First-principles data

With GGA-PBEsol, we obtain for ScGaO3 (Pm-3m, No. 221) a density of 4.168 g/cc, a nearest-neighbor distance averaged over all atoms of 2.175 Å, a lattice constant a of 4.017 Å and an average of the 12 shortest interatomic distances from the Ga site of 2.840 Å.
With HSE06@PBE, we obtain for SiMoN2Cl4 (Amm2, No. 38) a calculated smallest valence-to-conduction band gap at the same k-point of 3.180 eV.
With MACE-MPA-0 (machine-learned potential), we obtain for Sc2GaAlO6 (P-6m2, No. 187) (biaxial ε∥ = -0.75%, (10-10) plane) a strain energy of 1.067 meV/atom and an average of the two in-plane principal stresses (tension taken as positive) of -2.087 GPa.
Calculations on CsRbAg4I6 (Amm2, No. 38) (under uniaxial strain of +2.4% in the [010] direction, other dimensions fixed) with GGA-PBEsol yield a nearest-neighbor distance averaged over all atoms of 2.979 Å, a minimum first-shell distance around I of 2.776 Å and a maximum first-shell bond length around iodine of 2.928 Å.
Calculations on NaMnZrO4 (Imma, No. 74) with PBE+U yield a magnetic moment of 0.00 μB per atom.
Calculations on wurtzite BP with WC yield a me* of 0.35 m0. In experiments on BP (zincblende, F-43m), the electron mass is 0.67 m_e (300 K).
With GGA-PBE, we obtain for BaSrTa2O6 (Amm2, No. 38) a lattice constant a of 7.784 Å, a lattice constant b of 3.193 Å, a lattice parameter c of 11.00 Å, a density of 8.296 g/cc, a nearest-neighbor distance averaged over all atoms of 2.183 Å and a minimum first-shell distance around O of 2.018 Å.
Calculations on rock-salt SnSb with GGA-PBE yield a stiffness matrix element C44 of 13.40 GPa.
With GGA-PBEsol, we obtain for Ba3La2S6 (I4/mmm, No. 139) a hole conductivity effective mass (directional harmonic mean) of 0.710 m0.
Calculations on Pb2NbSnO6 (P4/mmm, No. 123) with BLYP yield an enthalpy of formation of -1.80 eV per atom.
With r2SCAN+rVV10, we obtain for GaBP2 (P-6m2, No. 187) a lattice constant a of 3.601 Å, a lattice parameter c of 7.314 Å, a density of 2.880 g/cc and a nearest-neighbor distance averaged over all atoms of 2.079 Å.
With GFN1-xTB (tight binding), we obtain for ordered Sn0.125Ge0.625Si0.25 (Cm, No. 8) a V/N of 24.5 Å^3/atom.